DFT results

[DFT-HSE06] Sr6Zn5Al in No. 65, (100) face, 8.1 Å film: N(E) within ~0.2 eV of E_F = 0.758 states/eV per atom
[PET-OMat-S (machine-learned potential)] Sc5GeS4 in No. 87: bulk modulus B_0 = 94 GPa
[PET-OMat-S (machine-learned potential)] LaScNi2Ga2 in P-3m1, (11-20) surface, 8.5 Å film: surface energy per unit area = 1.26 J m⁻²
[DFT-HSE06] Pd2Ni in P-1: computed bandgap = 0.00 eV
[DFT-r2SCAN] YZrZn2, (110)-oriented film, about 7 Å thick (on the ordered crystal's own axes): N(E) within ~0.2 eV of E_F = 1.043 states/eV per atom
[DFT-HSE06] Nb2Te3 in No. 11, (010) face, 3.6 Å film (remark: doubtful: this k-mesh is coarse for a metal): electron affinity χ = 4.44 eV
[DFT-HSE06] Zr2Ge in No. 140: N(E) within ~0.2 eV of E_F = 0.338 states/eV per atom
[DFT-r2SCAN] MgAuCu2 in No. 139, (100) face, 7.7 Å film: surface energy per unit area = 1.26 J m⁻²
[PET-OMAD-S (machine-learned potential)] Rh2In9 in No. 14, (001) face, 14.5 Å film: surface energy per unit area = 0.88 J m⁻²
[DFT-r2SCAN] IrPt4Ni7 in No. 164, point defect Co_Ni (site 1 of 4), 3.57% Co: N(E) within ~0.4 eV of E_F = 0.950 states/eV per atom, spin polarization near the Fermi level = -52.28 %, total spin magnetic moment of the cell = 27.86 μ_B, max. atomic spin moment m_s = 2.085 μ_B
[HISS] Ag2Te2Se in No. 12, (001) face, 17.1 Å film: work function = 5.83 eV
[HISS+SOC] HgBi2 in No. 164, (10-10) face, 7.8 Å film (remark: doubtful: it includes the strain energy of another functional's geometry): surface energy per unit area = 0.26 J m⁻²